tetragonal niobium digermanide (NbGe2) (space group I4/mmm, No. 139), under biaxial strain of +0.75% in the (001) plane by MACE-MPA-0 (machine-learned potential) => elastic strain energy 1.638 meV atom⁻¹, ⟨σ∥⟩ (tension positive) 2.098 GPa
orthorhombic InAl7N2P6 (space group Pmm2, No. 25), -2.4% uniaxial strain parallel to [010] by GFN1-xTB (tight binding) => elastic strain energy 3.240 meV atom⁻¹, applied uniaxial stress (σ > 0 for tension) -2.176 GPa
In4C3 (space group R-3m), +4.5% uniaxial strain along [11-20] by PET-MAD-S 1.6 (machine-learned potential) => elastic strain energy 15.71 meV atom⁻¹, applied uniaxial stress (σ > 0 for tension) 6.479 GPa
tetragonal YbPd2Pt (space group P4/mmm, No. 123), +1.6% biaxial strain parallel to (001), zero out-of-plane strain by r²SCAN => elastic strain energy 8.353 meV atom⁻¹, ⟨σ∥⟩ (tension positive) 4.702 GPa